{"formula": "Sn3AsTe2", "sg": "I4/mmm, tetragonal", "xc": "r2SCAN+rVV10", "mean net atomic charge of Sn from Bader analysis [e]": 0.68, "mean net atomic charge of As from Bader analysis [e]": -0.80, "mean net atomic charge of Te from Bader analysis [e]": -0.62}
{"formula": "LaYPt2Ge4", "sg": "Immm, orthorhombic", "xc": "DFT (r2SCAN)", "V/N [Å^3/atom]": 20.0}
{"formula": "Ba2LaFe2O7", "sg": "I4/mmm, tetragonal", "xc": "r2SCAN+U", "mean net atomic charge of Ba from Bader analysis [e]": 1.54, "mean net atomic charge of La from Bader analysis [e]": 2.19, "mean net atomic charge of Fe from Bader analysis [e]": 1.92, "mean net atomic charge of O from Bader analysis [e]": -1.30}
{"formula": "ZnAl2Te2Se2", "sg": "P1, triclinic", "xc": "r2SCAN+rVV10", "energy separation ΔE to the next valence band [eV]": 0.13}
{"formula": "Y4RuPt", "sg": "C2/c, monoclinic", "xc": "DFT (r2SCAN)", "heat of formation [eV/atom]": -0.64}
{"formula": "Mg12PdCu6", "sg": "Im-3", "xc": "DFT (r2SCAN)", "Pd 4d orbital occupancy per atom": 9.7, "palladium 4d band centre (filled states only, Fermi level at zero) [eV]": -3.41, "Cu 3d orbital occupancy per atom": 9.9, "copper 3d band centre (filled states only, Fermi level at zero) [eV]": -3.32}
{"formula": "Ti2MoAl2", "sg": "C2/m, monoclinic", "xc": "DFT (r2SCAN)", "small-sphere absorption in water over the 400–700 nm range [μm²/μm³]": 11, "small-sphere absorption in water over the 700–1350 nm range [μm²/μm³]": 4.0}
{"formula": "Ba2In", "sg": "I4/mmm, tetragonal", "xc": "DFT (r2SCAN)", "elastic constant C11 [GPa]": 30.2, "elastic constant C12 [GPa]": 10.8, "elastic constant C13 [GPa]": 9.5, "elastic constant C33 [GPa]": 16.0, "elastic constant C44 [GPa]": 7.9, "elastic constant C66 [GPa]": 16.1}
{"formula": "ScTi2In", "sg": "Cmcm, orthorhombic", "xc": "DFT (r2SCAN)", "heat of formation [eV/atom]": -0.24}
{"formula": "YRh4Ga2Al", "sg": "R-3m", "xc": "DFT (r2SCAN)", "real permittivity ε′ at 633 nm": 2.4, "ε_2 at 633 nm": 21}
{"formula": "C18H18O4S2", "sg": "C2", "xc": "r2SCAN+rVV10", "⟨V_Bader⟩(C) [Å³]": 9.7, "⟨V_Bader⟩(H) [Å³]": 6.2, "⟨V_Bader⟩(O) [Å³]": 15.2, "⟨V_Bader⟩(S) [Å³]": 24.4}
{"formula": "SrHfCu4Al2", "sg": "P-6m2, hexagonal", "xc": "DFT (r2SCAN)", "net spin moment with SOC [μB per formula unit]": 0.47}
{"formula": "La6Bi2ON", "sg": "Fm-3m", "xc": "r2SCAN+rVV10", "heat of formation [eV/atom]": -1.46}
{"formula": "ScTiGa2", "sg": "P4/mmm", "xc": "DFT (r2SCAN)", "ρλ product along the least favorable axis [×10⁻¹⁶ Ω m²]": 17.5}
{"formula": "U3Tl2Po6", "sg": "C2/m, monoclinic", "xc": "r2SCAN+rVV10", "electronic density of states N(E_F) with SO coupling [per eV per atom]": 0.41}
{"formula": "GeTeSe", "sg": "P21/m, monoclinic", "xc": "r2SCAN+rVV10", "solar-weighted absorptance of an optically thick sample [%]": 51, "luminous transmittance of a 10 nm thick film [%]": 27, "hyperbolic spectral bandwidth Δ(ħω) [eV]": 0.00, "interband ε_2 averaged over 800–2500 nm": 25}